PBEsol predicts that rutile TiO2 with 2 Er for Ti and 1 O vacancy in 16 formula units (lowest arrangement found, stress-free, space group P1, the ideal rutile cell's axes a ≤ b) (remark: not checked against measurements; the rutile cell can't hold a distortion that may lower it; undoped rutile TiO2 comes out much too soft; includes local shifts around the defects) has an average polar shift of Ti in the a direction of 0.053 Å, an average b-axis polar displacement of titanium atoms of 0.047 Å and a mean polar off-centring of titanium along the c axis of 0.029 Å.
r²SCAN+rVV10 predicts that perovskite SrTiO₃ containing 1 Sr vacancy and 2 interstitial H per 4 formula units (stress-free monoclinic Cm phase, most stable ordering found, pseudocubic frame with a ≤ b ≤ c) (remark: not checked against measurements; omits the quantum motion that keeps real SrTiO3 non-polar; includes local shifts around the defects) has an average polar shift of Ti in the a direction of 0.068 Å, an average b-axis polar displacement of titanium atoms of 0.153 Å and a mean polar off-centring of titanium along the c axis of 0.000 Å.
r²SCAN+rVV10 predicts that anatase TiO₂:Al,V (1 Al and 1 V at Ti sites, 16-formula-unit cell) (most stable configuration found, fully relaxed cell, P1 symmetry, ideal anatase axes with a ≤ b) (remark: not checked against measurements; includes local shifts around the defects) has an average polar shift of Ti in the a direction of 0.007 Å, an average b-axis polar displacement of titanium atoms of 0.002 Å and a mean polar off-centring of titanium along the c axis of 0.008 Å.
PBEsol predicts that rutile TiO2 with 1 Zn for Ti and 1 W for Ti in 8 formula units (lowest arrangement found, stress-free, space group P1, the ideal rutile cell's axes a ≤ b) (remark: not checked against measurements; functionals give different space groups; undoped rutile TiO2 comes out much too soft; includes local shifts around the defects) has an average polar shift of Ti in the a direction of 0.003 Å, an average b-axis polar displacement of titanium atoms of 0.001 Å and a mean polar off-centring of titanium along the c axis of 0.061 Å.
PBEsol predicts that rutile TiO2 with 1 In for Ti and 1 V for Ti in 8 formula units (lowest arrangement found, stress-free, space group P1, the ideal rutile cell's axes a ≤ b) (remark: not checked against measurements; undoped rutile TiO2 comes out much too soft; includes local shifts around the defects) has an average polar shift of Ti in the a direction of 0.006 Å, an average b-axis polar displacement of titanium atoms of 0.038 Å and a mean polar off-centring of titanium along the c axis of 0.018 Å.
r²SCAN+rVV10 predicts that rutile-type TiO₂ with 1 substitutional Al on the Ti sublattice and 1 interstitial Li per 16-formula-unit cell (most stable configuration found, cell and ions fully relaxed, Cm symmetry, ideal rutile axes (a ≤ b)) (remark: not checked against measurements; the rutile cell can't hold a distortion that may lower it; undoped rutile TiO2 comes out much too soft; includes local shifts around the defects) has an average polar shift of Ti in the a direction of 0.005 Å, an average b-axis polar displacement of titanium atoms of 0.005 Å, a mean polar off-centring of titanium along the c axis of 0.000 Å and an ionic contribution to the polarization based on formal charges of 1.4 μC/cm2.
r²SCAN+rVV10 gives rutile-type TiO₂ with 2 substitutional In on the Ti sublattice and 2 interstitial H per 8-formula-unit cell (lowest arrangement found, stress-free, space group Ima2, the ideal rutile cell's axes a ≤ b) (remark: not checked against measurements; undoped rutile TiO2 comes out much too soft; includes local shifts around the defects) an average polar shift of Ti in the a direction of 0.047 Å, an average b-axis polar displacement of titanium atoms of 0.047 Å, a mean polar off-centring of titanium along the c axis of 0.000 Å and an ionic contribution to the polarization based on formal charges of 9.1 μC/cm2.
PBEsol predicts that Ruddlesden-Popper Sr4Ti3O10 ((001) film clamped to the lattice of SrRuO3, space group Cmc21, the ideal Ruddlesden-Popper cell's axes a ≤ b) (remark: not checked against measurements; functionals disagree on whether it's polar; its symmetry isn't settled) has an average polar shift of Ti in the a direction of 0.010 Å, an average b-axis polar displacement of titanium atoms of 0.010 Å and a mean polar off-centring of titanium along the c axis of 0.000 Å.